Q: What does OFR2 give for tetragonal Mo-Ru-Hg compound MoRuHg (space group No. 107) (keeping the MoRuAu lattice)?
A: The density of states within about 0.2 eV of the Fermi level is 0.607 states/eV per atom and the mean Fermi velocity is 3.319 10⁵ m/s.

Task: estimate the mBEEF result for cubic Cr-Fe-Pt compound CrFe4Pt (space group No. 216).
Answer: density of states within about 0.2 eV of the Fermi level 0.706 states/eV per atom, spin polarisation near the Fermi level -34.14 % and largest spin moment on one atom 3.487 μB

Task: estimate the MN15-L result for tetragonal MgPt5As (magnesium platinum arsenide) (space group No. 123).
Answer: density of states within about 0.2 eV of the Fermi level 0.380 states/eV per atom

Task: estimate the BEEF-vdW result for monoclinic Ti-W-Al compound Ti3WAl4 (space group No. 12).
Answer: density of states within about 0.2 eV of the Fermi level 0.737 states/eV per atom

Task: estimate the HSE06+D3(BJ) result for tetragonal Cu2VS4 (copper vanadium sulfide) (space group No. 111) (ε_biax = +2.4% in the (001) plane, all other strains zero).
Answer: density of states within about 0.2 eV of the Fermi level 0.590 states/eV per atom, energy relative to the unstrained cell 8.038 meV/atom and mean in-plane stress, positive in tension 2.719 GPa

Task: estimate the DFT-HSE06 result for orthorhombic W-Ir-Pt compound W2IrPt (space group No. 47).
Answer: density of states within about 0.2 eV of the Fermi level 0.415 states/eV per atom and mean Fermi velocity 6.194 10⁵ m/s

Q: What does optPBE-vdW give for tetragonal Mo-Rh-Al compound MoRh2Al3 (space group No. 123)?
A: The density of states within about 0.2 eV of the Fermi level is 0.735 states/eV per atom.

Task: estimate the DFT-PBEsol result for hexagonal Au-Zn compound Au3Zn (space group No. 194).
Answer: density of states within about 0.2 eV of the Fermi level 0.296 states/eV per atom

Task: estimate the DFT-PBEsol result for trigonal La2Cu2GeSn (space group No. 156) (keeping the Y2Cu2GeSn lattice).
Answer: density of states within about 0.2 eV of the Fermi level 0.171 states/eV per atom

Task: estimate the DFT-PBEsol result for orthorhombic ScAgSiSn (space group No. 47).
Answer: density of states within about 0.2 eV of the Fermi level 0.433 states/eV per atom, mean Fermi velocity 6.644 10⁵ m/s, shear modulus (Hill average) 34.48 GPa, Young's modulus (Hill average) 91.94 GPa, Drude plasma energy (mean over directions) 6.195 eV and resistivity times mean free path, ρλ (mean over directions) 10.53 10⁻¹⁶ Ω m²

Task: estimate the DFT-PBEsol result for cubic La-Y-Cu-Zn compound LaYCuZn (space group No. 216) (keeping the LaYAgZn lattice).
Answer: density of states within about 0.2 eV of the Fermi level 1.015 states/eV per atom and mean Fermi velocity 3.094 10⁵ m/s

Task: estimate the r2SCAN+D3(BJ) result for rhombohedral niobium disulfide (space group No. 166) (under biaxial strain of -1% in the (0001) plane).
Answer: density of states within about 0.2 eV of the Fermi level 0.577 states/eV per atom, mean Fermi velocity 4.557 10⁵ m/s, energy relative to the unstrained cell 2.361 meV/atom and mean in-plane stress, positive in tension -1.967 GPa